Calculated properties

compound & case & functional & remark & quadrupole coupling C_Q of ¹⁷O [MHz] \\
\hline
amorphous InGaZnO4 of low density (5.24 g/cm³) & O atom (bonded to 2 In and 1 Ga; 3.14 Å from the defect) at interstitial H (charge -1; as a hydroxyl; nearest metals Zn at 2.4 Å, In at 2.6 Å, In at 3.0 Å, Ga at 3.2 Å and Ga at 3.2 Å) & HSE06 on r2SCAN geometries & such values missed their lab check; a learned potential made the glass; metals trap two of the electrons, and in HSE06 such forms are almost never as stable as charge +1; includes a lasting rearrangement of the glass & 4.87 \\